Calculated properties

monoclinic GaCuO<sub>2</sub> (space group C2), ordered I-4 structure; r²SCAN-L (remark: doubtful: it includes the strain energy of another functional's geometry); energy relative to the I-42d ordering -8.283 meV per atom
orthorhombic SnCdAs<sub>2</sub> (space group Ama2); DFT-HSE06 (remark: doubtful: it includes the strain energy of another functional's geometry); energy relative to the I-42d ordering 39.76 meV per atom
orthorhombic Ga<sub>2</sub>SiSe (space group Aem2); WC (remark: doubtful: it includes the strain energy of another functional's geometry); energy relative to the I-42d ordering 21.35 meV per atom
chalcopyrite CdGeP<sub>2</sub>, ordered I-4 structure; DFT-r2SCAN (remark: doubtful: it includes the strain energy of another functional's geometry); energy relative to the I-42d ordering -0.001 meV per atom
tetragonal Mg<sub>2</sub>STe (space group P-4m2); LAK (remark: doubtful: it includes the strain energy of another functional's geometry); energy relative to the I-42d ordering 27.92 meV per atom
triclinic Al<sub>2</sub>PSb (space group P1); WC (remark: doubtful: it includes the strain energy of another functional's geometry); energy relative to the I-42d ordering 25.51 meV per atom
orthorhombic AlCuTe<sub>2</sub> (space group Pmn2<sub>1</sub>); DFT-PBEsol; energy relative to the I-42d ordering 59.51 meV per atom
orthorhombic AlCuS<sub>2</sub> (space group Pmn2<sub>1</sub>); rSCAN (remark: doubtful: it includes the strain energy of another functional's geometry); energy relative to the I-42d ordering 102.2 meV per atom
orthorhombic Ga<sub>2</sub>AsSb (space group Aem2); DFT-HSE06 (remark: doubtful: it includes the strain energy of another functional's geometry); energy relative to the I-42d ordering 2.620 meV per atom
AgInTe2 (space group Pmn21); MACE-MPA-0 (machine-learned potential); energy relative to the I-42d ordering 58.77 meV per atom
AgAlS2 (space group P-4m2); PET-OMat-S (machine-learned potential); energy relative to the I-42d ordering 33.53 meV per atom
CdZnTe2 (space group Pmm2); vdW-DF-C09 (remark: doubtful: it includes the strain energy of another functional's geometry); energy relative to the I-42d ordering 6.952 meV per atom
orthorhombic BiGaPt<sub>2</sub>Hf<sub>2</sub> (space group Pmn2<sub>1</sub>); PET-OMat-S (machine-learned potential); energy relative to the I-42d ordering 7.941 meV per atom
orthorhombic HgMgTe<sub>2</sub> (space group Amm2); MS2; energy relative to the I-42d ordering -2.317 meV per atom
orthorhombic GaNiSe<sub>2</sub> (space group Pmm2); SOGGA (remark: doubtful: it includes the strain energy of another functional's geometry); energy relative to the I-42d ordering -5.286 meV per atom
Ta2Co2AlAs (space group Pmm2); DFT-HSE06; energy relative to the I-42d ordering 4.245 meV per atom
monoclinic GaAgSe<sub>2</sub> (space group Cm); DFT-r2SCAN (remark: doubtful: it includes the strain energy of another functional's geometry); energy relative to the I-42d ordering 142.3 meV per atom
monoclinic SnIn<sub>2</sub>S (space group Cm); SevenNet-0 (machine-learned potential); energy relative to the I-42d ordering 6.254 meV per atom
orthorhombic PdRuHf<sub>2</sub>P<sub>2</sub> (space group Ama2); r²SCAN-L (remark: doubtful: it includes the strain energy of another functional's geometry); energy relative to the I-42d ordering 4.776 meV per atom
CuAsN2 (space group Fdd2), I-4 order; DFT-PBEsol; energy relative to the I-42d ordering 0.000 meV per atom
orthorhombic AlAgSe<sub>2</sub> (space group Amm2); PET-OMat-S (machine-learned potential); energy relative to the I-42d ordering 131.7 meV per atom
orthorhombic SnCdP<sub>2</sub> (space group Amm2); DFT-HSE06 (remark: doubtful: it includes the strain energy of another functional's geometry); energy relative to the I-42d ordering 86.86 meV per atom
orthorhombic SnZnAs<sub>2</sub> (space group Ama2); DFT-r2SCAN; energy relative to the I-42d ordering 21.48 meV per atom
LiAlO2 (space group Cm); DFT-PBEsol; energy relative to the I-42d ordering 106.3 meV per atom
AgZnTe2 (space group Cm); PET-OMAD-S (machine-learned potential); energy relative to the I-42d ordering -11.11 meV per atom
MgZnSe2 (space group Pmn21); DFT-PBEsol (remark: doubtful: it relaxed to a cell whose proportions differ from the given one's by over 8%); energy relative to the I-42d ordering 0.138 meV per atom